Calculated properties

r2SCAN meta-GGA predicts that an O atom (neighbours Ga at 1.85 Å (which has 4 O), Ga at 1.87 Å (3 O), Zn at 2.03 Å (4 O); 2.32 Å from the defect) at an O vacancy holding one H (charge -1; as H on metal; the missing O was bonded to 1 In, 1 Ga and 2 Zn; nearest metals Zn at 1.9 Å, Zn at 2.1 Å, In at 2.7 Å, Ga at 2.7 Å and Zn at 3.1 Å) in amorphous InGaZnO4 (a-InGaZnO4) (remark: not checked against measurements; a learned potential made the glass; metals trap two of the electrons, and in HSE06 such forms are almost never as stable as charge +1; without the cell's charged background, about 0.2 eV higher per unit of positive charge; with the core hole its sign may differ) has an initial-state O 1s core-level shift (CLS) from the mean O binding energy in the defect-free film of -0.16 eV and a defect-induced initial-state shift in the O 1s binding energy of the same atom of -0.62 eV.